DFT results

compound; space group; functional; average frequency weighted by the Pt partial VDOS [1/cm]; average frequency weighted by the Ru partial VDOS [1/cm]; average frequency weighted by the O partial VDOS [1/cm]
trigonal PtRu2O6; P-3m1; r2SCAN; 193; 268; 498